Task: estimate the HSE06 hybrid DFT result for the Lu<sub>Hf</sub> defect in ferroelectric orthorhombic HfO<sub>2</sub> (charge +1, spin 1, about C1 symmetry, nucleus: O with 3 Hf at 2.13 to 2.27 Å and 1 O at 2.35 Å, 4.41 Å from the atom with the most spin) (remark: a lower, rearranged state exists; the electron may be partly the host's own).
Answer: smallest-magnitude principal value of the ¹⁷O hyperfine tensor 15.7 MHz, oxygen-17 hyperfine interaction tensor eigenvalue with the middle absolute value 17.6 MHz, ¹⁷O HFC principal value A<sub>ii</sub> (greatest in magnitude) -113 MHz and core contribution to the ¹⁷O Fermi contact term 37.7 MHz